First-principles data

Formula, Space group, Theory, Theoretical bandgap energy [eV]
CaOsO₄, "I4₁/a, no. 88", r2SCAN+rVV10, 0.76